Simulation summary

Sn3Ge2C [I-4m2, #119] | HSE06 | theoretical band gap: 0.0 eV
Sn3Ge2Pb [I-4m2, #119] | HISS | theoretical band gap: 0.0 eV
Ga2Sr2Si2PN5 [P1, #1] | r²SCAN+SOC | hole mass (harmonic mean over directions): 1.196 m_e
ZnInF6 [R-3], +5.4% shear strain between [0001] and [1-100] | LDA | theoretical band gap: 0.0 eV
Sc6Ni3RhCo2 [Immm, #71] | r²SCAN | energy of formation: -0.5 eV per atom
Zr3HfN [Pm-3m, #221] | PET-OMAD-S (machine-learned potential) | volume: 18 Å³ per atom
ZnBa4 [I4/mmm, #139] | MS-PBEl | density of states within about 0.2 eV of the Fermi level: 1.504 states/eV per atom
SrMgZnGa2 [I-4m2], at 1 GPa | r²SCAN+D3(BJ) | volume: 21 Å³ per atom
AlCo3Ti2 [P4/mmm, #123] | GGA-PBEsol | lowest optical phonon at the zone centre (negative if imaginary): 132.8 cm⁻¹
CdK4As2 [R-3m, #166] | GGA-PBEsol | elastic constant C44: 4.93 GPa | Poisson's ratio (Hill average): 0.290 | longitudinal speed of sound in a polycrystal: 3.157 km/s | transverse speed of sound in a polycrystal: 1.718 km/s | elastic Debye temperature: 170.5 K
TiTaVRh [F-43m] | GGA-PBEsol | energy of formation: -0.3 eV per atom
Ag2SrTe2 [P-3m1, #164] | MS1 | mean electron mass: 0.12 electron masses
CrB-type NbB [Cmcm, #63], sheared by +4.5% between the [001] and [010] axes | optB86b-vdW | density of states within about 0.2 eV of the Fermi level: 0.241 states/eV per atom | mean Fermi velocity: 5.853 10⁵ m/s | energy relative to the unstrained cell: 13.84 meV/atom | shear stress: 8.598 GPa
A15 AlV3 | GGA-PBEsol | net moment: 0.1 μB per atom
PbSiC [Imm2, #44] | rMS-RPBEl | density of states within about 0.2 eV of the Fermi level: 0.310 states/eV per atom
In2Sb2S3Te3 [R-3m, #166], in the Bi2Sb2S3Te3 lattice | r²SCAN+D3(BJ) | mean distance to the nearest neighbour: 2.847 Å | mean distance from the In site to its 6 nearest neighbours: 2.784 Å